First-principles data

4H-SiC (No. 186), oxygen–carbon defect pair (O_i–C_i), 4H polytype, charge +1, spin 1/2, about Cs symmetry, nucleus: C with 1 C at 1.44 Å and 3 Si at 1.85 to 1.92 Å, 1.44 Å from the atom with the most spin / PBEsol on HSE06 geometries / isotropic ¹³C hyperfine coupling a: -8.54 MHz / axial ¹³C hyperfine coupling b (A∥ = a + 2b): 7.17 MHz / net spin on the atom (in its Voronoi cell): 0.077 electrons